{"compound": "unsupported 8-cation-layer (011) slab cleaved from ferroelectric o-Hf0.5Zr0.5O2 (Pca21)", "system": "polar axis c, Hf and Zr in alternate planes, at -3% biaxial strain, with 1 × (OH⁻ added on the positive face and H⁺ added on the negative face) per 35 Å² cell", "method": "r2SCAN+rVV10", "remark": "not checked against measurements; it may have no barrier to the lower form; only metastable", "change from the bulk in the spacing between cation layers 4 and 5 (counted from the polarization's positive face) [%]": 3.1, "change from the bulk in the spacing between cation layers 5 and 6 (counted from the polarization's positive face) [%]": -0.7, "change from the bulk in the spacing between cation layers 6 and 7 (counted from the polarization's positive face) [%]": 14.5}